DFT results

Within PBEsol + Landauer transport, the symmetric tilt grain boundary in hcp Re with tilt axis [11̄00] and grain boundary plane (112̄4) (remark: the same calculation in r2SCAN missed its lab check) is found to have a resistance-area product of 1.08 fΩ m², an average probability of electron reflection of 59.7 % and a conductance per area from the Landauer formula of 0.5540 ×10¹⁵ S/m².

Within rev-vdW-DF2 + harmonic transition-state theory, inward diffusion of C at the Si-terminated C54-TiSi2(111) surface (axes a < b < c, 1.5 C atoms/nm², from its most stable site up to 2.15 Å deep to that 2.15 to 4.3 Å deep) (remark: not checked against measurements; the clean surface is partly reconstructed; a host atom moved far off its site) is found to have a decadic logarithm of the 200 °C rate coefficient in s⁻¹ of 2.4, a decadic logarithm of the 300 °C rate coefficient in s⁻¹ of 4.3 and a decadic logarithm of the 400 °C rate coefficient in s⁻¹ of 5.6.

An O atom (bonded to 1 In, 2 Ga and 1 Zn at 1.93 to 2.18 Å) in amorphous multicomponent oxide with In, Ga and Zn cations in a mole ratio of 2:2:1 (pristine structure from quench run 3) was studied in LAK on r2SCAN geometries (remark: such values missed their lab check; a learned potential made the glass), where its ¹⁷O NMR quadrupolar coupling parameter C_Q equals 2.96 MHz.

Within HISS, N occupying the oxygen site in a-InGaZnO₄ cooled from the melt at 270 K/ps (EF at CBM, vs. ½N₂ and ½O₂, original O-site coordination: 1 Ga (1.82 Å) + 2 In (2.14, 2.32 Å)) (remark: a learned potential made the glass; not checked against measurements, and a related check on crystals missed; a single hole may be bound too weakly; one site in one model) is found to have a formation energy in charge state 0 of 4.64 eV.